r2SCAN predicts that F migration by the interstitial mechanism in IrAl [Pm-3m] (at the highest saddle for diffusion in three dimensions, F next to 3 Al and 2 Ir) (remark: the real crystal is probably full of vacancies, unlike this ideal one) has a ħω of F (softer of two modes perpendicular to the path, fixed host) of 57 meV and a higher F vibrational frequency ħω normal to the jump path in a rigid host lattice of 68 meV.

r2SCAN predicts that one F atom captured by the Ti monovacancy in Si2 Ti1 [Cmcm] (F coordinated to 1 Si, host Si in off-lattice positions) has an energy quantum of the softest of the three localised fluorine vibrations with the host held fixed of 33 meV, an intermediate ħω of the three localized F modes in a rigid host lattice of 37 meV and a highest vibrational mode energy ħω of F (host atoms fixed) of 56 meV.

r2SCAN gives the F$_{i}$ defect in Al3 Nb1 [I4/mmm] (ground-state configuration, F adjacent to 2 Al and 1 Nb) an energy quantum of the softest of the three localised fluorine vibrations with the host held fixed of 23 meV, an intermediate ħω of the three localized F modes in a rigid host lattice of 53 meV and a highest vibrational mode energy ħω of F (host atoms fixed) of 61 meV.

r2SCAN predicts that F trapped at a vacancy of Si in Ni3Si [Pm-3m] (F next to 12 Ni) (remark: it has a very soft mode at the vacancy, so its vibrations are rough) has an energy quantum of the softest of the three localised fluorine vibrations with the host held fixed of 3 meV, an intermediate ħω of the three localized F modes in a rigid host lattice of 3 meV and a highest vibrational mode energy ħω of F (host atoms fixed) of 3 meV.

r2SCAN gives F$_{i}$ diffusion in C1 Ta1 [Fm$\bar{3}$m] (at the highest saddle point of the 3D migration path, F with 1 C and 3 Ta neighbors and host C off-site, while at the energy minimum F displaces one C and sits on its site) an energy quantum of the softest of the three localised fluorine vibrations with the host held fixed of 45 meV, an intermediate ħω of the three localized F modes in a rigid host lattice of 57 meV and a highest vibrational mode energy ħω of F (host atoms fixed) of 57 meV.

r2SCAN predicts that F trapped at a vacancy of Si in Mo3Si [Pm-3n] (F next to 5 Mo) has an energy quantum of the softest of the three localised fluorine vibrations with the host held fixed of 32 meV, an intermediate ħω of the three localized F modes in a rigid host lattice of 34 meV and a highest vibrational mode energy ħω of F (host atoms fixed) of 39 meV.

r2SCAN predicts that F$_{i}$ diffusion in Ta [Im$\bar{3}$m] (highest-energy TS for 3D migration, F neighbors: 4 Ta) has a ħω of F (softer of two modes perpendicular to the path, fixed host) of 53 meV and a higher F vibrational frequency ħω normal to the jump path in a rigid host lattice of 53 meV.

r2SCAN predicts that F migration by the interstitial mechanism in NiSi [Pnma] (on the way F takes a site of Si and pushes that atom out, at the highest saddle for diffusion in three dimensions, F next to 2 Si and 2 Ni) has a ħω of F (softer of two modes perpendicular to the path, fixed host) of 28 meV and a higher F vibrational frequency ħω normal to the jump path in a rigid host lattice of 42 meV.